At the optB88-vdW//rev-vdW-DF2 level, the CH<sub>2</sub>C(CH<sub>2</sub>)OH adsorbate on Cu(111) (remark: the same calculation in rev-vdW-DF2 missed its lab check) shows a formation energy (gas-phase references: CH<sub>4</sub>, H<sub>2</sub>O, H<sub>2</sub>) of 3.29 eV.
At the HSE06 + a hydrogenic model with r²SCAN's band mass level, a Br<sub>O</sub> center in alpha-tin monoxide (remark: an unsure finite-size correction; this method missed its lab check) shows a (+/0) donor level above the valence band of 0.33 eV and a (+/0) donor level below the conduction band of 0.01 eV.
At the r²SCAN-D4//ωB97X-D3(BJ) level, the gas-phase dissociative electron attachment e⁻ + Mg(iPr-amd)2 → Mg(iPr-amd) + iPr-amd⁻ (iPr-amd: N,N'-diisopropylacetamidinato) (remark: not checked against measurements) shows a thermochemical reaction threshold ΔE(0 K) of 2.56 eV.
At the DFT-r2SCAN level, a Zn atom (bonded to 4 O at 1.91 to 2.13 Å) in a-InGaZnO (In:Ga:Zn = 1:1:4) (no defects, quench #4) (remark: such values missed their lab check; a learned potential made the glass) shows an electric quadrupole interaction constant C_Q(⁶⁷Zn) of 23.3 MHz and a η<sub>Q</sub> of 0.44.